Hg4Cu in I4/mmm by optB88-vdW (remark: doubtful: it relaxed to a cell whose proportions differ from the given one's by over 8%) -> density of states within about 0.2 eV of the Fermi energy 0.286 states/eV per atom
YInOSe2 in P4/nmm by HISS+SOC -> calculated energy band gap 2.04 eV
ZnGa2ZrN4 in I-4 by evGW@r²SCAN -> calculated energy band gap 3.94 eV
MoPd6Al in P4/mmm by EAM (force field) -> incompressibility 151 GPa
Y3As2Bi in P-3m1, +1.6% biaxial strain in the (0001) plane by PET-OMat-S (machine-learned potential) -> energy relative to the unstrained structure 4.274 meV per atom, mean biaxial stress (tension positive) 1.561 GPa
Zn2Ge2PAs3 in C2 by PBEsol -> conduction-band effective mass 0.04 m_e
SrLaIr4Ge4 in Cmmm by vdW-DF-C09 -> density of states within about 0.2 eV of the Fermi energy 0.361 states/eV per atom
In3BN2SbP in Cm by PET-OMAD-S (machine-learned potential) -> formation energy 0.08 eV atom⁻¹
La3GaO in Pm-3m by SevenNet-l3i5 (machine-learned potential) -> volume 25.7 Å3/atom
K2ScRuO6 in Amm2, on the lattice of K2TiRuO6 by HSE06 (remark: doubtful: the cells may be in different spin or electronic states, so their differences needn't come from the stated change) -> density of states within about 0.2 eV of the Fermi energy 0.230 states/eV per atom, electron spin polarization in an energy window around EF -67.77 %, highest spin magnetic moment among all atomic sites 0.772 μB
MgCd2ZnSO3 in Pm, uniaxial strain ε = -0.8% along [010] by SevenNet-0 (machine-learned potential) (remark: without LO-TO splitting) -> highest-frequency Γ mode without LO–TO splitting 488 1/cm
La4Ti3O12 in R-3, +2.4% biaxial (11-20) strain at constant perpendicular cell length by PBEsol -> lowest zone-centre optic mode frequency (negative when imaginary) 60.36 1/cm, mean clamped-ion dielectric constant 6.029, polarization-averaged long-wavelength refractive index 2.455